{"compound": "Hf2RhCu", "space_group": "P4/mmm", "method": "DFT-r2SCAN", "states at the Fermi level [per eV per atom]": 0.98}
{"compound": "ZrNi₁₅Sn₄", "space_group": "P4/mmm", "method": "DFT-r2SCAN", "volume [Å³ per atom]": 12.6}